SiC (P42/mnm)
functional: HSE12
mean electron effective mass: 0.35 m_e
experiment: SiC (phase not stated): electron mass 0.6 m_e (mean value)

Cd8 Mg2 S6 Se3 Te1 (Pm)
functional: DFT-r2SCAN
mean electron effective mass: 0.16 m_e

Ga6Te5Se (Cm)
functional: rVV10
mean electron effective mass: 0.12 m_e

Al1 Ga1 K4 Li2 P4 (I222)
functional: HSEsol
mean electron effective mass: 0.67 m_e

In1 Sb1 Se1 (Pm)
functional: r²SCAN+D3(BJ)
mean electron effective mass: 0.36 m_e

Ca4 O5 Sn1 (I4)
functional: DFT-PBEsol
mean electron effective mass: 0.65 m_e

Ge1 Mg2 O6 Si1 (Cc)
functional: DFT-r2SCAN
mean electron effective mass: 0.45 m_e

S1 Se11 Sn6 (Cm)
functional: r²SCAN+D3(BJ)
remark: doubtful
mean electron effective mass: 0.36 m_e

Al5 O36 Sc3 Y16 (P1)
functional: AM05
mean electron effective mass: 0.59 m_e

MgBePb2P4 (I-4)
functional: DFT-r2SCAN
remark: doubtful
mean electron effective mass: 0.22 m_e

As2 Au1 Cs3 K2 (R-3m)
functional: DFT-r2SCAN
mean electron effective mass: 0.24 m_e

Ag2 I6 Te1 (R-3)
functional: TASK
remark: doubtful
mean electron effective mass: 3.25 m_e

Ag2 Ba1 S2 Se1 Sn1 Te1 (P1)
functional: DFT-r2SCAN
remark: doubtful
mean electron effective mass: 0.29 m_e

Ba1 Li2 S1 Se2 Si1 Te1 (Cm)
functional: DFT-PBEsol
mean electron effective mass: 0.39 m_e

Ge2 S8 Si1 Sn1 (P-4)
functional: AM05
mean electron effective mass: 0.67 m_e

Au1 Cu1 Rb2 Te2 (C2/m)
functional: DFT-PBEsol
mean electron effective mass: 0.29 m_e

Cd5 S2 Se2 Te1 (Cm)
functional: DFT-r2SCAN
mean electron effective mass: 0.11 m_e

Mo4 S5 Se2 Te1 (Pm), 2D slab, 1L nanosheet
functional: r²SCAN+D3(BJ)
mean electron effective mass: 0.51 m_e

Cs1 Na1 Po1 (P4/nmm)
functional: DFT-r2SCAN
mean electron effective mass: 0.20 m_e

Ge2 S1 Te1 (Pmc2₁), 2D slab, number of layers: 4
functional: optB88-vdW
remark: doubtful
mean electron effective mass: 0.19 m_e

Ba1 Cl1 Sb1 Sr1 (R3m)
functional: DFT-r2SCAN
remark: doubtful
mean electron effective mass: 0.45 m_e

Cd2Zn3S2Te3 (R3m)
functional: DFT-r2SCAN
mean electron effective mass: 0.13 m_e

F6 Fe1 Y1 (C2/m)
functional: SCAN+rVV10
remark: doubtful
mean electron effective mass: 6.46 m_e

Pb8 S4 Se1 Te3, 2D slab
functional: DFT-r2SCAN
mean electron effective mass: 0.26 m_e

Br1 H1 S1 Tl2 (P2₁/m)
functional: DFT-r2SCAN
mean electron effective mass: 0.33 m_e

At2BrCl5 (Cm)
functional: HSE06+D3(BJ)
remark: doubtful: it relaxed to a cell whose proportions differ from the given one's by over 8%
mean electron effective mass: 0.96 m_e

Cd2 Hg2 S5 Zn1 (Cm)
functional: optB88-vdW
mean electron effective mass: 0.06 m_e

Au2 Mg1 Rb2 Te4 Zn1 (C222)
functional: OFR2
mean electron effective mass: 0.27 m_e

Ag2 Ga1 In1 Mg4 S8 (Amm2)
functional: AM05
mean electron effective mass: 0.21 m_e

Ba2 S3 Sr1 (Immm)
functional: DFT (LDA)
remark: doubtful
mean electron effective mass: 0.41 m_e

Ca1 Cs2 I4 (I4/mmm)
functional: HISS
mean electron effective mass: 0.35 m_e

Bi1 Sb1 Se2 Te1 (P2₁/m)
functional: TM
mean electron effective mass: 0.16 m_e